First-principles data

When HfNb₂Sn (P2₁/m) is calculated with r2SCAN meta-GGA, the heat of formation is -0.21 eV atom⁻¹. When ZnSb₂ (P2₁/c) is calculated with DFT (PBEsol), the heat of formation is 0.02 eV atom⁻¹. When TiSe₂ (R-3m) is calculated with optB88-vdW, the heat of formation is -1.21 eV atom⁻¹. When Al₃Ga₃S₆TeSe₂ (Cm) is calculated with DFT (PBEsol), the heat of formation is -0.74 eV atom⁻¹. When La₃Ag₂Zn (P4/mmm) is calculated with DFT (PBEsol), the heat of formation is -0.25 eV atom⁻¹. We ran DFT (PBEsol) on RhBiS (P2₁3) and found that its heat of formation is -0.47 eV atom⁻¹. We ran r2SCAN meta-GGA on Mg₃PdAl (Pmmn) and found that its heat of formation is -0.33 eV atom⁻¹. We ran PET-OMat-S (machine-learned potential) on In2AlAs3 (Imm2) and found that its heat of formation is -0.31 eV atom⁻¹. We ran DFT (PBEsol) on CuAgGeS₃ (P1) and found that its heat of formation is -0.30 eV atom⁻¹. We ran PET-MAD-S 1.6 (machine-learned potential) on Sc₄Bi₄Te₃Se (I4mm) and found that its heat of formation is -0.90 eV atom⁻¹. When SrAu3 (R-3m) is calculated with r2SCAN+SOC (remark: doubtful: it includes the strain energy of another functional's geometry), the heat of formation is -0.57 eV atom⁻¹. When Cu3Si (Pm-3m) is calculated with OFR2 (remark: doubtful: it includes the strain energy of another functional's geometry), the heat of formation is -0.04 eV atom⁻¹. Experimentally, Cu3Si (phase not stated) has a formation enthalpy of -13.6 kJ/mol.